| Crystal | Symmetry | Method | Remark | Mixing energy relative to SiS₂ and SiTe₂ in the Ibam structure [meV per atom] |
|---|---|---|---|---|
| S1 Si1 Te1 | No. 5 | PBEsol+D3 | doubtful: the cell and its end members may not have kept one structure | 32.67 |